DFT results

Formula & Space group & System & expt. & Method & Remark & Calculated band gap E$_{g}$ [eV] \\
\hline
wurtzite SiGe & P63mc & -2.4% biaxial strain in the (11-20) plane & Si0.5Ge0.5 (alloy, amorphous): optical gap = 1.45 eV (film, hydrogenated a-Si,Ge:H, about 50 at.% Ge, glow discharge, Tauc plot) & GFN1-xTB (tight binding) & - & 0.00 \\
GaAl2As3 & Imm2 & -3.6% uniaxial strain along [100] & - & LDA & - & 0.97 \\
Cs2CaH2Cl2 & P4/mmm & - & - & HSE06@PBE & - & 4.95 \\
ScAlN2 & C2/m & - & - & GW (G₀W₀@PBEsol) & - & 2.97 \\
CuAu-I ordered In$_{0.5}$Ga$_{0.5}$As & P$\bar{4}$m2 & - & In0.5Ga0.5As (alloy, F-43m): band gap = 0.81 eV & HSE06 & - & 0.45 \\
cubic bismuth trifluoride & - & started as P-43m & - & LDA & - & 4.06 \\
Cr$_{2}$FeRuN & P4/mmm & +2% biaxial strain in the (110) plane & - & optB88-vdW & - & 0.00 \\
ZrPtGe$_{2}$Si$_{2}$ & C2 & - & - & r²SCAN+rVV10 & - & 0.00 \\
HfSnO$_{4}$ & P$\bar{4}$m2 & - & - & HSE06@PBE & - & 3.16 \\
CoPt & Pm$\bar{3}$m & at 6 GPa & CoPt (P4/mmm) at ambient pressure: band gap = 0 eV (metallic, no gap) & r2SCAN & - & 0.00 \\
ZrTi3O8 & P2/m & -1% biaxial strain in the (010) plane & - & PBEsol & - & 2.01 \\
AlBN$_{2}$ & P3m1 & at 6 GPa & - & LDA & doubtful: the gap is so narrow that the bands may be crossed or inverted & 0.13 \\